Computed values

* CHCCHC/Rh(111): rev-vdW-DF2 (remark: this method missed its lab check) formation energy ΔE<sub>f</sub> with respect to gaseous CH<sub>4</sub> and H<sub>2</sub> 4.37 eV
* adsorbed atomic N on Al-terminated Al<sub>3</sub>Ta(110): rev-vdW-DF2 (remark: this method missed its lab check) formation energy ΔE<sub>f</sub> with respect to gaseous NH<sub>3</sub> and H<sub>2</sub> -0.01 eV
* cyclic adsorbate cyclo[CCCHCHCHCH] on a Ru(10-15) slab: r2SCAN+rVV10//rev-vdW-DF2 (remark: the same calculation in rev-vdW-DF2 missed its lab check) formation energy ΔE<sub>f</sub> with respect to gaseous CH<sub>4</sub> and H<sub>2</sub> 5.63 eV
* O interstitial in low-density amorphous InGaZnO<sub>4</sub> (5.53 g/cm³), at a site where it rests at charge 0 as a peroxide ion, with O bonded to Zn at 2.05 Å, Zn at 2.05 Å, Zn at 2.35 Å, and O bonded to Zn at 2.14 Å, In at 2.20 Å, In at 2.26 Å, Fermi level at the conduction band minimum, against ½O2: HISS (remark: a learned potential made the glass; not checked against measurements, and a related check on crystals missed; one site in one model) defect formation energy E^f[X^q] for q = 0 1.01 eV, defect formation energy E^f[X^q] for q = -2 -1.71 eV
* Al adatom on Mo(321): RPBE//rev-vdW-DF2 (remark: the same calculation in rev-vdW-DF2 missed its lab check) formation energy with respect to Al(s) -1.10 eV
* CH<sub>3</sub>CH<sub>2</sub>CH<sub>2</sub>C/Ir(211): optB88-vdW//rev-vdW-DF2 (remark: the same calculation in rev-vdW-DF2 missed its lab check) formation energy ΔE<sub>f</sub> with respect to gaseous CH<sub>4</sub> and H<sub>2</sub> 1.84 eV
* Rh(Me-amd)(CO) adsorbed on Al/Rh-terminated RhAl(110), Me-amd: N,N'-dimethylacetamidinate: rev-vdW-DF2 (remark: this method missed its lab check) E<sub>form</sub> (ref. Rh(s), CH<sub>4</sub>(g), NH<sub>3</sub>(g), H<sub>2</sub>O(g), H<sub>2</sub>(g)) 4.53 eV
* interstitial H in amorphous In-Ga-Zn oxide (In:Ga:Zn = 1:4:1), mean over sites, Fermi level at the conduction band minimum, against ½H2: r2SCAN meta-GGA (remark: a learned potential made the glass; not checked against measurements) defect formation energy E^f[X^q] for q = +1 -0.49 eV, formation energy E<sub>form</sub> at net charge -1, using only hydride-type structures at net charge -1 1.02 eV
* CH<sub>2</sub>CHC bound to the silicon-terminated (10-11) face of hexagonal-phase MoSi<sub>2</sub>: r2SCAN+rVV10//rev-vdW-DF2 (remark: the same calculation in rev-vdW-DF2 missed its lab check) formation energy ΔE<sub>f</sub> with respect to gaseous CH<sub>4</sub> and H<sub>2</sub> 3.31 eV
* W((CH3)3CN)2(CH3NCH2)(N(CH3)2) adsorbed on Si-terminated tetragonal WSi2(112): r2SCAN+rVV10//rev-vdW-DF2 (remark: the same calculation in rev-vdW-DF2 missed its lab check) formation energy referenced to solid W and gas-phase CH<sub>4</sub>, NH<sub>3</sub> and H<sub>2</sub> 8.56 eV
* NiCp adsorbed on Al/Ni-terminated NiAl(110) precovered with 12.2 Al per nm², 1.64 nm² cell: RPBE//rev-vdW-DF2 (remark: the same calculation in rev-vdW-DF2 missed its lab check on clean surfaces) formation energy referenced to solid Ni and gas-phase CH<sub>4</sub> and H<sub>2</sub> 5.66 eV
* CH3CNC(CH2)CH2 adsorbed on θ-CuAl2(001) with Al termination: RPBE//rev-vdW-DF2 (remark: the same calculation in rev-vdW-DF2 missed its lab check) E<sub>form</sub> (ref. CH<sub>4</sub>(g), NH<sub>3</sub>(g), H<sub>2</sub>(g)) 6.08 eV
* a-In-Ga-O (In:Ga = 1:5) containing an O_i defect, site relaxing to a peroxide at q = 0, d(O–Ga) = 1.97, 2.01 Å on the first O and 1.92, 2.02 Å on the second, E<sub>F</sub> = E<sub>CBM</sub>, μ_O = ½E(O<sub>2</sub>): HSE06 (relaxed in HSE06) (remark: a learned potential made the glass; not checked against measurements, and a related check on crystals missed; one site in one model) defect formation energy E^f[X^q] for q = 0 0.98 eV, defect formation energy E^f[X^q] for q = -1 0.36 eV, defect formation energy E^f[X^q] for q = -2 -1.62 eV
* CH<sub>3</sub>C(CH)O on Al/Co-terminated CoAl(110): RPBE//rev-vdW-DF2 (remark: the same calculation in rev-vdW-DF2 missed its lab check) E<sub>form</sub> (ref. CH<sub>4</sub>(g), H<sub>2</sub>O(g), H<sub>2</sub>(g)) 3.52 eV
* a-InGaZnO (In:Ga:Zn = 2:1:2) with one O atom replaced by N, E<sub>F</sub> at the CB minimum, chemical potentials set to half the N<sub>2</sub> and O<sub>2</sub> energies, oxygen site previously 1.80 Å from Ga, 1.96 Å from Zn and 2.10 Å from In: HSE06 hybrid DFT (remark: a learned potential made the glass; not checked against measurements, and a related check on crystals missed; one site in one model) defect formation energy E^f[X^q] for q = +1 5.91 eV, defect formation energy E^f[X^q] for q = -1 4.20 eV
* SiH<sub>2</sub>CH<sub>3</sub> on Co/Si-terminated CoSi(100): rev-vdW-DF2 (remark: this method missed its lab check) E<sub>form</sub> (ref. CH<sub>4</sub>(g), SiH<sub>4</sub>(g), H<sub>2</sub>(g)) -1.02 eV
* chain-C6 adsorbed on Si-terminated IrSi(011) (axes b < a < c), chain-C6: a chain of bare carbon atoms: r2SCAN+rVV10//rev-vdW-DF2 (remark: the same calculation in rev-vdW-DF2 missed its lab check) formation energy ΔE<sub>f</sub> with respect to gaseous CH<sub>4</sub> and H<sub>2</sub> 13.14 eV
* a-InGaZnO (In:Ga:Zn = 1:3:2) with one O atom replaced by N, n-type limit (E<sub>F</sub> at the CBM), chemical potentials set by ½N<sub>2</sub> and ½O<sub>2</sub>, original first shell of the O site: Ga at 1.85 Å, In at 2.09 and 2.09 Å: DD-PBE0 (remark: a learned potential made the glass; not checked against measurements, and a related check on crystals missed; a single hole may be bound too weakly; one site in one model) defect formation energy E^f[X^q] for q = 0 4.75 eV
* Ta(HF)NF<sub>3</sub>/ε-TaN(10-11) (N-terminated surface): optB88-vdW//rev-vdW-DF2 (remark: the same calculation in rev-vdW-DF2 missed its lab check; some starts fell apart, so it may be short-lived) formation energy referenced to solid Ta and gas-phase HF, NH<sub>3</sub> and H<sub>2</sub> -7.87 eV
* interstitial H atom in the vicinity of the a-HfO<sub>2</sub>/a-InGaZnO<sub>4</sub> interface, 3.7 Å from interface 2 in a-HfO<sub>2</sub>, bonded to 1 O for q = +1 and to 2 Hf for q = -1, E<sub>F</sub> at the VBM of a-InGaZnO<sub>4</sub>, relative to H<sub>2</sub> molecules: HSE06 hybrid DFT (remark: one site in one model; not checked against measurements) E^f (q = +1) -3.29 eV
* SiCl<sub>2</sub>F/TiSi<sub>2</sub>(021) adsorption system (C49 phase, Si outermost layer, axes ordered a < c < b): r2SCAN+rVV10//rev-vdW-DF2 (remark: the same calculation in rev-vdW-DF2 missed its lab check) formation energy referenced to gas-phase HF, SiH<sub>4</sub>, HCl and H<sub>2</sub> -3.86 eV
* cyclo[CCHCHCHCH] adsorbed on Si-terminated CoSi2(111) precovered with 2.0 Co(Cp) per nm², supercell area of 1.49 nm²: RPBE//rev-vdW-DF2 (remark: the same calculation in rev-vdW-DF2 missed its lab check on clean surfaces) formation energy ΔE<sub>f</sub> with respect to gaseous CH<sub>4</sub> and H<sub>2</sub> 7.55 eV
* V_O defect in the interface region of a-Al<sub>2</sub>O<sub>3</sub> on a-SiO<sub>2</sub>, d = 1.2 Å into a-Al<sub>2</sub>O<sub>3</sub> from interface 1, 3 Al nearest neighbors, E<sub>F</sub> − E<sub>V</sub>(a-Al<sub>2</sub>O<sub>3</sub>) = 0, O<sub>2</sub>-molecule chemical potential: HSE06 hybrid DFT (remark: one site in one model; a nearby site is lower; a lower state of another sort isn't counted; includes a wider rearrangement of the stack; a lower structure may be missing; not checked against measurements) E^f (q = +2) -0.68 eV
* CHOH on Ni-terminated δ-Ni<sub>2</sub>Si(100), indexed with b < a < c: r2SCAN+rVV10//rev-vdW-DF2 (remark: the same calculation in rev-vdW-DF2 missed its lab check) E<sub>form</sub> (ref. CH<sub>4</sub>(g), H<sub>2</sub>O(g), H<sub>2</sub>(g)) 1.73 eV